{"formula": "clean AlN(000-1)-2×2 with Al adatoms", "case": "reaction HCl(g) → Cl* + H* (dissociative adsorption; Cl goes to the Al adatom and H to the N rest atom) at an adatom and the nearest rest atom (bare Al and bare N), 1.00 nm² cell", "xc": "rev-vdW-DF2//r2SCAN+rVV10", "remark": "not checked against measurements", "reaction energy (from the separated reactants to the product) [eV]": -3.98}
{"formula": "rock-salt PbSe", "sg": "Fm-3m", "case": "Ca on Pb's site", "xc": "r2SCAN+rVV10 with HSE06 band edges", "remark": "this method missed its lab check", "only stable charge [e]": 0.00}
{"formula": "the gas-phase dissociative ionization e⁻ + Cr(CO)4(CNMe) → Cr(CO)4 + CNMe⁺ + 2 e⁻", "case": "CNMe: methyl isocyanide", "xc": "B2GP-PLYP-D3(BJ)//ωB97X-D3(BJ)", "remark": "this method's mean absolute error is over its lab check's limit", "thermochemical threshold energy at 0 K [eV]": 13.38}
{"formula": "Rh(CH2CHCH2)3* → Rh(CH2CHCH2)2(CH2CHCH)* + H* on Rh(111) precovered with 10.2 O/nm²", "case": "1.57 nm² cell", "xc": "r2SCAN+rVV10//rev-vdW-DF2", "remark": "the same calculation in rev-vdW-DF2 missed its lab check on clean surfaces' barriers; an adsorbed state may be short-lived; the slab's lower magnetic state isn't used", "activation barrier from the adsorbed reactant [eV]": 0.68}
{"formula": "amorphous Ga-Zn-O with Ga:Zn = 5:1", "case": "O atom (neighbours Ga at 1.83 Å (which has 4 O), Ga at 1.87 Å (5 O), Ga at 1.93 Å (5 O); 2.48 Å from the defect) at an O vacancy holding two H (charge 0; as two H on metals; the missing O was bonded to 3 Ga; nearest metals Ga at 1.9 Å, Ga at 2.1 Å, Ga at 2.6 Å, Ga at 3.0 Å and Ga at 3.4 Å)", "xc": "r2SCAN ΔSCF", "remark": "not checked against measurements; a learned potential made the glass", "core-level O 1s binding-energy shift (relative to its element's mean in the defect-free film) [eV]": -0.02}
{"formula": "amorphous In-Ga-O with In:Ga = 1:2", "case": "Ga atom (bonded to 5 O at 1.86 to 2.06 Å) (the higher in coupling of 2 such), defect-free, quenched sample 8", "xc": "DFT (r2SCAN)", "remark": "such values missed their lab check; a learned potential made the glass", "quadrupole coupling C_Q of ⁷¹Ga [MHz]": -10.0, "field-gradient asymmetry η": 0.21}
{"formula": "amorphous La2O3 with one added Au atom", "case": "mean over cells' lowest sites", "xc": "PBEsol on r2SCAN geometries", "remark": "not checked against measurements; a learned potential made the glass; a charge between them is left out, as it didn't stay on the guest", "transition level above valence band (+3/+1) [eV]": 0.43}
{"formula": "AlN with dual cation substitution by Ga (8.33%) and Lu (8.33%) in the layered-hexagonal (h-BN-type) phase, layers held planar", "case": "stress-free, one quasi-random Al40Ga4Lu4N48 cell", "xc": "r2SCAN+rVV10", "effective coordination number of Al": 4.5, "mean bond length of Al [Å]": 1.954, "effective coordination number of Ga": 4.7, "mean bond length of Ga [Å]": 2.010, "effective coordination number of Lu": 4.8, "mean bond length of Lu [Å]": 2.153}
{"formula": "Al(CH3)2(ads) on (Al,Ni)-terminated NiAl(110) with CH3(ads) already present at 5.3 nm⁻²", "case": "0.94 nm² cell", "xc": "rev-vdW-DF2", "net Bader charge on the adsorbate [e]": 0.45, "work function change on adsorption [eV]": 0.13, "highest harmonic wavenumber of the adsorbate [cm-1]": 2992}
{"formula": "one hafnium atom on an unsupported 1H-MoTe2 monolayer with a pair of tellurium vacancies stacked directly above one another in the two faces", "case": "where it lands", "xc": "r2SCAN+rVV10", "remark": "this method missed its lab check", "distance from the sheet's mid-plane [Å]": 1.88}
{"formula": "clean Pt(111) surface", "case": "C atom (in C2H6Si; bonded to 3 H and Si; one of 2 alike) of the adsorbed product of the step SiMe3* → SiMe2* + Me* (earlier: SiMe3(NMe2) dissociates at its bond to NMe2), coverage 0.94 per nm²", "xc": "RPBE ΔSCF on r2SCAN+rVV10 geometries", "remark": "not checked against measurements; the program warned about the relaxation's electronic state; the product may have lower forms", "core-level C 1s binding-energy shift (relative to C bonded to 3 H and Si in gaseous SiMe3(NMe2), after adding the adsorbate-free surface's work function) [eV]": -0.59}
{"formula": "H2O* → OH* + H* elementary reaction on Si-terminated PtSi ((011) facet, axes b < a < c) with an O precoverage of 7.6 per nm²", "case": "1.58 nm² cell", "xc": "harmonic transition-state theory on optB88-vdW//rev-vdW-DF2", "remark": "the same calculation in rev-vdW-DF2 missed its lab check on clean surfaces' barriers; the layer has a lower arrangement that the search missed; the surface itself rearranges; counts from the reactant's rearranged layer; may include a further rebuilding of the surface; any barrier to entering the layer is left out; may be too fast, as any rise to the separated fragments isn't counted", "log10 of the reaction probability per collision from the gas (300 °C, if the layer doesn't block it)": -0.2}
{"formula": "H-saturated Si(100)-2×1 (two H per dimer, one on each Si)", "case": "reaction Si-H* + Ge(OEt)4 → Si-Ge(OEt)3* + EtOH (ligand exchange on a hydrogen-ended surface), 1.18 nm² cell", "xc": "r2SCAN+rVV10", "remark": "its k-points omit Γ, so the gap may be too wide", "highest occupied level of the slab (before the step, relative to vacuum) [eV]": -5.26, "lowest unoccupied level of the slab (before the step, relative to vacuum) [eV]": -3.56, "highest occupied level of the slab (after the step, with any gaseous product gone, relative to vacuum) [eV]": -5.10, "lowest unoccupied level of the slab (after the step, with any gaseous product gone, relative to vacuum) [eV]": -3.40}
{"formula": "reaction MoH2Cp2* → MoH2(Cp)* + (Cp)* on Si-terminated tetragonal MoSi2(112) precovered with 3.6 N(CH3)2 per nm²", "case": "1.65 nm² cell", "xc": "harmonic transition-state theory on rev-vdW-DF2", "remark": "this method missed its lab check on clean surfaces' barriers; a lower path may have been missed; DFT didn't follow the whole path; may be too fast, as any rise to the separated fragments isn't counted", "log10 of the forward rate constant in s⁻¹ (200 °C)": -4.4, "log10 of the forward rate constant in s⁻¹ (300 °C)": -1.3, "log10 of the forward rate constant in s⁻¹ (400 °C)": 0.9, "log10 of the reaction probability per collision from the gas (300 °C, if the layer doesn't block it)": -15.5}
{"formula": "4H-SiC", "case": "C–C complex (C_i–C_i), in its lowest form at each charge", "xc": "DD-r2SCAN", "remark": "not checked against measurements", "lowest principal value of the elastic dipole (positive if it expands the crystal) (charge +1, Fermi level at the valence band top) [eV]": 8.6, "middle principal value of the elastic dipole (positive if it expands the crystal) (charge +1, Fermi level at the valence band top) [eV]": 19.3, "highest principal value of the elastic dipole (positive if it expands the crystal) (charge +1, Fermi level at the valence band top) [eV]": 61.4}
{"formula": "N on O's site in a stack of monoclinic HfO2(010) between Mo(110) electrodes", "case": "4.4 Å from the electrode's outer plane at interface 1, in the monoclinic HfO2, at a site bonded to 3 Hf, 9.4×10¹³ per cm²", "xc": "DFT (r2SCAN)", "remark": "one site in one model", "number of Bader electrons that the electrode gains from the defect": -0.25, "Bader charge of the N atom [e]": -1.65, "length of the N atom's shortest bond, to Hf [Å]": 1.970}
{"formula": "bare θ-TaN(0001), ending in Ta", "case": "surface Ta atom (bonded to 3 N and H, and to C of the adsorbate; level with the adsorbate-free surface's top heavy atom; one of 2 alike) beside reacted SiMe3Cl (split into C2H6Si (on Ta), CH3 (on Ta) and Cl (on Ta)), coverage 1.12 per nm²", "xc": "r2SCAN ΔSCF on r2SCAN+rVV10 geometries", "remark": "its lab check passed, but had no case like this; the surface is metastable, as it has a lower form; its calibration, in a metal, may not carry over; other products may be lower", "core-level Ta 4f7/2 binding energy (from the Fermi level, calibrated to one measured line) [eV]": 22.70}
{"formula": "amorphous In-Ga-Zn oxide (In:Ga:Zn = 1:1:4)", "case": "Zn atom (bonded to 4 O; 3.40 Å from the defect) at interstitial H (charge -1; as a hydroxyl; nearest metals Ga at 2.5 Å, Zn at 2.6 Å, Zn at 2.6 Å, Zn at 2.9 Å and Ga at 2.9 Å)", "xc": "HSE06 on r2SCAN geometries", "remark": "such values missed their lab check; a learned potential made the glass; it may ionize in a larger cell; metals trap two of the electrons, and in HSE06 such forms are almost never as stable as charge +1", "quadrupole coupling C_Q of ⁶⁷Zn [MHz]": -14.0}
{"formula": "HfZrO4", "sg": "Pc", "case": "La–Ti complex (La_Hf–Ti_Hf), polar orthorhombic phase, Hf and Zr in alternate (001) planes, charge 0, spin 1/2, about C1 symmetry, nucleus: Hf with 7 O at 2.09 to 2.19 Å, 2.13 Å from the atom with the most spin", "xc": "hybrid DFT (HSE06)", "remark": "hardly checked against measurements for such a metal; a lower, rearranged state exists; the isotropic part lacks core polarization", "isotropic ¹⁷⁷Hf hyperfine coupling a [MHz]": -17.3, "axial ¹⁷⁷Hf hyperfine coupling b (A∥ = a + 2b) [MHz]": -0.53}
{"formula": "a shorted capacitor of wurtzite Al0.67Sc0.33N (0001) between Pt(111) electrodes", "case": "8 cation planes thick, ordered alloy with zigzag chains of the rarer cation, fcc Pt strained to fit the film, single domain, with 1/3 F added for each outermost cation at its top interface", "xc": "TASK on r2SCAN+rVV10 geometries", "remark": "not checked against measurements; an interface reacted; such voltages were far off in lab checks, mostly with the wrong sign", "built-in voltage (top electron barrier minus bottom, at zero displacement field) [V]": -0.54}
{"formula": "the gas-phase ion-pair formation e⁻ + MnCp(CO)(PF3) → MnCp(CO)⁺ + PF3⁻ + e⁻", "xc": "PBE0-D3(BJ)//ωB97X-D3(BJ)", "remark": "not checked against measurements; a ground state's spin is unsure", "thermochemical threshold energy at 0 K [eV]": 7.28}
{"formula": "interstitial H in amorphous Sn-Zn-O with an Sn/Zn atomic ratio of 1/2", "xc": "HSE06 (relaxed in HSE06)", "remark": "a learned potential made the glass; not checked against measurements; only 6 of 18 sites gave a value; in r2SCAN it would probably ionise first at some sites", "standard deviation over sites of the lowest single-hop barrier (charge -1, from H on metal to a hydroxyl) [eV]": 0.25}
{"formula": "reaction Ir(C2H4)2(Cp)* → Ir(C2H4)2* + (Cp)* on Ir(211) precovered with 7.7 CO per nm²", "case": "1.82 nm² cell", "xc": "harmonic transition-state theory on RPBE//rev-vdW-DF2", "remark": "the barrier may be too high, as the path starts above the reactants' lowest state; DFT didn't follow the whole path; may be too fast, as any rise to the separated fragments isn't counted", "log10 of the reaction probability per collision from the gas (300 °C, if the layer doesn't block it)": -56.7}
{"formula": "Ga2O3 with an amorphous structure", "case": "Ga atom (bonded to 4 O; 2.65 Å from the defect) at an O vacancy with one H 3.0 Å away (charge -1; as H on metal; the missing O was bonded to 3 Ga; the metals nearest to the vacant site are Ga at 1.0 Å, Ga at 1.8 Å, Ga at 2.5 Å, Ga at 3.0 Å and Ga at 3.2 Å)", "xc": "HSE06 on r2SCAN geometries", "remark": "such values missed their lab check; a learned potential made the glass; metals trap two of the electrons; includes a lasting rearrangement of the glass", "quadrupole coupling C_Q of ⁷¹Ga [MHz]": 38.7}